acetylacetone (enol) adsorbed on Si(100)-(2×1), with one H on each dimer atom, molecular adsorption, coverage 0.85 nm⁻²
functional: r2SCAN+rVV10
remark: at best metastable, as a reacted form is lower in r2SCAN+rVV10
shortest nonbonded distance from adsorbate O to surface Si: 3.26 Å
largest change in O-H bond length on adsorption: -0.018 Å